Formula, Space group, System, measured, Theory, Calculated band gap [eV]
tetragonal CdHg2ZnS4(100) surface, #121, 11.5 Å thick film, -, DFT (PBEsol), 0.86
hexagonal ZrAuIn(11-20) surface, #186, 11.4 Å thick film, -, HISS, 0.00
Zr2MoCu, -, "thin (110)-oriented layer, roughly 7 Å in thickness, outermost Cu sites occupied by Ni", -, DFT (PBEsol), 0.00
trigonal Co3Si2, #164, -, -, hybrid DFT (HSE06), 0.00
tetragonal AlN(110) surface, #136, 16.8 Å thick film, "bulk AlN (wurtzite, P63mc): band gap = 6.0 eV (300 K)", HSE12s, 3.73
tetragonal Nb5Ga3, #140, -, "band gap = 0 eV (tetragonal, a metal, no gap)", DFT (r2SCAN), 0.00
tetragonal Sc2ZrZn(110) surface, #123, 9.0 Å thick film, -, DFT (r2SCAN), 0.00
rhombohedral YRh4Ga2Al(10-10) surface, #166, 3.7 Å thick film, -, HSE12s, 0.00